Calculated properties

formula & system & theory & remark & result \\
\hline
reaction chd* → cyclo[CH2CHCHCHCHCH]* + H* on Ir(111) precovered with 2.5 Me-amd per nm² & 1.61 nm² cell, Me-amd: N,N'-dimethylacetamidinate, chd: 1,3-cyclohexadiene & RPBE//rev-vdW-DF2 & the reactant is unbound in this method, so this means little & reaction barrier measured from the adsorbed reactant 0.93 eV \\
SiH$_{3}$Cl* → SiH$_{3}$* + Cl* reaction on CO-precovered (6.2 CO/nm²) RuSi(110) of CsCl type with Ru/Si termination & simulation cell of 0.97 nm² in the surface plane & RPBE//rev-vdW-DF2 & it may split as it lands; the reactant is unbound in this method, so this means little & reaction barrier measured from the adsorbed reactant 0.91 eV \\
the reaction MoCp(CO)2(NO)* → Mo(cyclo[CCHCHCHCH])(CO)2(NO)* + H* on Mo(110) precovered with 11.4 O per nm² & 1.75 nm² cell & r2SCAN+rVV10//rev-vdW-DF2 & the same calculation in rev-vdW-DF2 missed its lab check on clean surfaces' barriers; the layer rearranges into a higher form than its reference, and a lower one may exist; the layer has a lower arrangement that the search missed & reaction barrier measured from the adsorbed reactant 1.47 eV \\
reaction CH3C(CH2)CH2* → tmm* + H* on Hf/N-terminated HfN(100) & tmm: trimethylenemethane & r2SCAN+rVV10//rev-vdW-DF2 & the same calculation in rev-vdW-DF2 missed its lab check & reaction barrier measured from the adsorbed reactant 1.25 eV \\
(CH3)2NNH2* → CH3N(CH2)NH2* + H* on Ru(0001) precovered with 5.9 CH3/nm² & 1.02 nm² cell & RPBE//rev-vdW-DF2 & the reactant is unbound in this method, so this means little & reaction barrier measured from the adsorbed reactant 1.05 eV \\
the reaction HCHO* → CH2* + O* on N-terminated ε-TaN(10-11) & - & optB88-vdW//rev-vdW-DF2 & the same calculation in rev-vdW-DF2 missed its lab check & reaction barrier measured from the adsorbed reactant 0.76 eV; E$_{TS}$ relative to the gas-phase reactant -2.45 eV \\
the reaction Si3H8* → SiH3SiHSiH3* + H* on Si-terminated PtSi(011) (axes b < a < c) precovered with 15.8 Si per nm² & 1.58 nm² cell & r2SCAN+rVV10//rev-vdW-DF2 & the same calculation in rev-vdW-DF2 missed its lab check on clean surfaces' barriers; the surface itself rearranges; the search may have missed a lower arrangement of the layer & reaction barrier measured from the adsorbed reactant 0.60 eV; E$_{TS}$ relative to the gas-phase reactant 0.07 eV; transition-state energy relative to that on the clean surface, both referenced to the gas phase 0.49 eV \\
the reaction Al(CH3)* → Al* + CH3* on Al/Rh-terminated RhAl(110) precovered with 4.0 Cl per nm² & 1.01 nm² cell & RPBE//rev-vdW-DF2 & the barrier may be too high, as the path starts above the reactants' lowest state & reaction barrier measured from the adsorbed reactant 2.20 eV; transition-state energy relative to that on the clean surface, both referenced to the gas phase 0.45 eV \\
elementary step SiI$_{3}$N(CH$_{3}$)$_{2}$* → N(CH$_{3}$)$_{2}$* + SiI$_{3}$* over Mo/Si-terminated MoSi$_{2}$(110) (tetragonal phase) & - & RPBE//rev-vdW-DF2 & - & reaction barrier measured from the adsorbed reactant 1.26 eV; E$_{TS}$ relative to the gas-phase reactant 0.20 eV \\
SiH$_{3}$CH$_{3}$* → SiH$_{2}$CH$_{3}$* + H* step on Si-terminated NiSi$_{2}$(111) at a PF$_{3}$ precoverage of 1.7 nm⁻² & simulation cell of 1.15 nm² in the surface plane & rev-vdW-DF2 & this method missed its lab check on clean surfaces' barriers & reaction barrier measured from the adsorbed reactant 0.81 eV; E$_{TS}$ relative to the gas-phase reactant 0.48 eV; transition-state energy relative to that on the clean surface, both referenced to the gas phase 0.03 eV \\
reaction AlH2(hfac)* → AlH(hfac)* + H* on Al/Cu-terminated θ-CuAl2(101) & hfac: hexafluoroacetylacetonate & optB88-vdW//rev-vdW-DF2 & the same calculation in rev-vdW-DF2 missed its lab check; the barrier may be too low, as DFT didn't follow the whole path & reaction barrier measured from the adsorbed reactant 0.48 eV; E$_{TS}$ relative to the gas-phase reactant -1.69 eV \\
the reaction SiFI* → SiI* + F* on Co/Si-terminated CoSi2(110) & - & optB88-vdW//rev-vdW-DF2 & the same calculation in rev-vdW-DF2 missed its lab check & reaction barrier measured from the adsorbed reactant 0.83 eV \\
SiI$_{2}$OCH(CH$_{3}$)$_{2}$* → SiIOCH(CH$_{3}$)$_{2}$* + I* on the Si/Ti-terminated C54-TiSi$_{2}$(131) surface (lattice parameters a < b < c) & - & optB88-vdW//rev-vdW-DF2 & the same calculation in rev-vdW-DF2 missed its lab check & reaction barrier measured from the adsorbed reactant 0.00 eV \\
SiH$_{3}$Cl* → SiH$_{3}$* + Cl* on Co/Si-terminated CoSi(100) with 1.9 EtCp/nm² preadsorbed & simulation cell of 1.56 nm² in the surface plane & r2SCAN+rVV10//rev-vdW-DF2 & the same calculation in rev-vdW-DF2 missed its lab check on clean surfaces' barriers; it may split as it lands; the slab's lower magnetic state isn't used & reaction barrier measured from the adsorbed reactant 0.37 eV \\
elementary step Si$_{2}$H$_{6}$_ad → 2 SiH$_{3}$_ad on Rh(211) with a Cl precoverage of 5.6 × 10¹⁴ atoms/cm² & simulation cell of 1.07 nm² in the surface plane & RPBE//rev-vdW-DF2 & an adsorbed state may be short-lived; only a state on top of the layer, and a chemisorbed one may have been missed; it may split as it lands; the path may rise further; only an estimate, as no saddle converged; the reactant is unbound in this method, so this means little & reaction barrier measured from the adsorbed reactant 0.47 eV \\
the reaction SiH3N(CH3)2* → SiH2N(CH3)2* + H* on Si-terminated NbSi2(10-12) precovered with 3.9 CH3O per nm² & 1.53 nm² cell & r2SCAN+rVV10//rev-vdW-DF2 & the same calculation in rev-vdW-DF2 missed its lab check on clean surfaces' barriers; an adsorbed state may be short-lived; the layer rearranges into a higher form than its reference, and a lower one may exist & reaction barrier measured from the adsorbed reactant 0.01 eV \\